DFT results

| crystal | space group | functional | calculated energy gap [eV] |
|---|---|---|---|
| Au32 S15 Te1 | No. 215 | B3LYP | 3.2 |
| Ba7 O32 Ti1 W8 | No. 82 | B3LYP | 3.0 |
| Cl6 Cu2 Tc1 | No. 148 | hybrid DFT (HSE06) | 1.9 |
| Cu2 Se4 Si1 Sr1 | No. 23 | r2SCANh | 1.3 |